DFT results

Compound & Symmetry & Method & Hole effective mass mh* harmonically averaged over directions [m₀] \\
\hline
rhombohedral BiIr4As3S4 & R3 & mBJ & 0.664 \\